transition-state theory on RPBE//r²SCAN+rVV10 run on otherwise clean 2×1-reconstructed Si(001) with one Ga atom at the closest like top site that shares no bond with the site, reaction H* + H* → H2(g) (recombinative desorption) at neighbouring atoms of two dimers in one row (Si-H and Si-H), 2.36 nm² slab cell (remark: r2SCAN+rVV10 missed its lab check on barriers; a bare dimer is flat rather than buckled in some state) finished: log₁₀ of the first-order rate constant for barrier crossing at 400 °C, in s⁻¹ = -0.8, log₁₀ of the first-order rate constant for barrier crossing at 600 °C, in s⁻¹ = 2.6, log₁₀ of the first-order rate constant for barrier crossing at 800 °C, in s⁻¹ = 4.8, log₁₀ of the first-order rate constant for barrier crossing at 1000 °C, in s⁻¹ = 6.3
LAK on r²SCAN geometries run on amorphous indium gallium zinc oxide with an atomic ratio of In:Ga:Zn = 5:1:6, Ga atom (bonded to 4 O at 1.81 to 1.87 Å), defect-free, melt-quenched sample 1 (remark: such values missed their lab check; a learned potential made the glass; the sign means little, as η is near 1) finished: quadrupole interaction constant C_Q of the ⁷¹Ga nucleus = -12.4 MHz
HSE06 on r²SCAN geometries run on InGaZnO4 (R3m) with Si on 25% of the Ga sites (3.1×10²¹ cm⁻³), crystal with Ga and Zn in separate layers, periodic array of neutral dopants, at the undoped r2SCAN lattice, no spin-orbit coupling (remark: this method missed its lab check) finished: ΔE_BM (pristine host, rigid-band model, equal electron density) = 2.012 eV, optical mass for the same number of electrons added to the frozen bands of the undoped host = 0.637 mₑ, unscreened plasma energy of the undoped host in the rigid-band approximation at the same electron concentration = 2.58 eV
PBEsol run on individual Mo adatom at the Al(111) B-step with triangular microfacets (remark: the same calculation in r2SCAN+rVV10 missed its lab check on barriers; the adatom is metastable, as it's lower once it enters or rearranges the surface; it may sink or react before it hops; functionals disagree on its spin) finished: hop barrier on the terrace at the top of the step = 0.244 eV, energy barrier for hops parallel to the step, at its lower edge = 0.248 eV
HSE06-D3(BJ)//r²SCAN+rVV10 run on bare rutile SnO2(110), etch step HBr(g) → Br (on 1 Sn) + H (on 1 O) (HBr splitting its H-Br bond, starting over Sn and O), 1.29 nm² cell (remark: sensitive to the slab's thickness) finished: calculated electronic gap of the starting thin slab model, counting surface states = 2.39 eV, slab valence band maximum (VBM) including surface states, relative to vacuum, before reaction = -8.66 eV, lowest unoccupied level of the slab relative to the vacuum level before reaction = -6.28 eV, calculated HOMO–LUMO gap of the thin slab with the reaction products adsorbed, including surface states = 2.25 eV
a collision-limit estimate on PBE0-D3(BJ) run on the gas-phase reaction AlMe3(NH3) → AlMe3 + NH3 (remark: not checked against measurements) finished: upper limit of log10 k∞ (k∞ in s⁻¹) at 200 °C = 6.8, upper limit of log10 k∞ (k∞ in s⁻¹) at 300 °C = 8.5, upper limit of log10 k∞ (k∞ in s⁻¹) at 400 °C = 9.8
r2SCAN run on amorphous InZnO_x (In/Zn = 1/5), H atom (neighbours In at 1.73 Å (which has 4 O); nearest O at 2.90 and 2.94 Å) at an O vacancy holding one H (charge -1; as H on metal; the missing O was bonded to 3 In; nearest metals In at 2.1 Å, In at 2.1 Å, In at 2.3 Å, In at 3.5 Å and Zn at 3.5 Å) (remark: such values missed their lab check, which had only other elements; a learned potential made the glass; it may ionize in a larger cell; metals trap two of the electrons, and in HSE06 such forms are almost never as stable as charge +1) finished: quadrupolar coupling C_Q(²H) = 0.061 MHz, electric field gradient asymmetry parameter = 0.11
rev-vdW-DF2 run on atomic H on the Si-terminated tetragonal MoSi2(112) surface, 1.2 H/nm², most stable site finished: h_H above the clean-surface top atomic plane = 1.66 Å, shortest H–Si distance = 1.51 Å, atoms-in-molecules (AIM) charge of hydrogen = -0.58 e
LAK with a full core hole on r²SCAN geometries run on amorphous InGaO_x (In/Ga = 3/1), O atom (neighbours Ga at 1.85 Å (which has 4 O), In at 2.12 Å (4 O), In at 2.17 Å (6 O)), defect-free, melt-quenched sample 2, broadened by 1 eV, energy scale aligned to the experimental peak of ZnO (remark: such values missed their lab check; a learned potential made the glass) finished: X-ray absorption onset E_onset at the O K edge (0.25 Mb criterion) = 531.87 eV, absorption-weighted mean photon energy ⟨E⟩ at the O K edge from 528 to 548 eV = 537.87 eV, E_peak (O K-edge XAS, peak 1 of 3) = 533.4 eV, absorption peak position E_peak at the O K edge (peak 2 of 3) = 535.4 eV, energy of the 3rd of 3 peaks in the O K-edge XAS spectrum = 540.1 eV
r2SCAN run on amorphous indium gallium zinc oxide with an atomic ratio of In:Ga:Zn = 3:1:1, Zn atom (bonded to 4 O; 3.94 Å from the defect) at an O vacancy holding one H (charge -1; as H on metal; the missing O was bonded to 2 In and 2 Zn; nearest metals Ga at 1.6 Å, In at 1.6 Å, Zn at 2.1 Å, Ga at 3.2 Å and Zn at 3.4 Å) (remark: such values missed their lab check; a learned potential made the glass; it may ionize in a larger cell; metals trap two of the electrons, and in HSE06 such forms are almost never as stable as charge +1; the sign means little, as η is near 1) finished: ⁶⁷Zn C_Q = -12.4 MHz, electric field gradient asymmetry parameter = 0.99
LAK on r²SCAN geometries run on amorphous indium gallium zinc oxide with an atomic ratio of In:Ga:Zn = 2:1:2, O atom (bonded to 3 In and 1 Zn; 3.47 Å from the defect) at an O vacancy holding one H (charge -1; as H on metal; the missing O was bonded to 1 In, 1 Ga and 2 Zn; nearest metals Ga at 1.5 Å, In at 1.9 Å, Zn at 2.2 Å, In at 3.0 Å and In at 3.6 Å) (remark: such values missed their lab check; a learned potential made the glass; metals trap two of the electrons, and in HSE06 such forms are almost never as stable as charge +1) finished: C_Q (e²qQ/h) of ¹⁷O = -1.91 MHz
HSE06 on r²SCAN geometries run on amorphous InGaZnO₄ cooled from the melt at 270 K/ps, O atom (bonded to 1 In and 3 Zn; 2.89 Å from the defect) at an O vacancy (charge 0; the missing O was bonded to 1 In and 2 Zn; nearest metals Zn at 1.4 Å, In at 1.7 Å, Zn at 1.8 Å, In at 3.2 Å and Zn at 3.5 Å) (remark: such values missed their lab check; a learned potential made the glass; the structure isn't a minimum in HSE06) finished: C_Q (e²qQ/h) of ¹⁷O = 2.33 MHz